Calculated properties

At the rVV10 level, HfTe (P4/nmm) shows a formation energy of -0.59 eV per atom.
According to LDA, Ni2SSe2Sn (C2/m) (remark: doubtful: it includes the strain energy of another functional's geometry) has a formation energy of -0.36 eV per atom.
At the PET-OMAD-S+D3(BJ) (machine-learned potential) level, BaBr2H (Pm) shows a formation energy of -1.87 eV per atom.
At the HSE level, Ag3InSn2 (Cmcm) (remark: doubtful: it includes the strain energy of another functional's geometry) shows a formation energy of 0.04 eV per atom.